a mean-field microkinetic model on rev-vdW-DF2 (worse than guessing on published processes) run on thermal ALD of Ru on Ru(0001) from Ru(CH2CHCHCH2)(PhEt), then H2O, doses: 10 Pa for 2 s then 100 Pa for 10 s, with 5 s purges, PhEt: ethylbenzene (remark: this model missed its lab check; the precursor already loosens a ligand as it lands; the model has no sink for the precursor's carbon, so any that stays limits growth; no growth of Ru, with solid C favoured; that may be false, as this functional puts deposition too far uphill) finished: net Ru gain per ALD cycle at a substrate temperature of 100 °C = 0.00 atoms/nm², net Ru gain per ALD cycle at a substrate temperature of 200 °C = 0.00 atoms/nm²